First-principles data

Crystal	Symmetry	Case	Theory	Density of electronic states g(E) within roughly 0.2 eV on either side of the Fermi level [states/eV per atom]	Fermi-surface average of vF [10⁵ m/s]	ħω_p (directional average) [eV]	Direction-averaged ρλ [10⁻¹⁶ Ω m²]	Average in-plane stress (tensile positive) [GPa]
fluorite-type PtAl2	Fm-3m	+3% biaxial strain in the (110) plane	PBEsol	0.399	9.656	7.845	8.312	3.766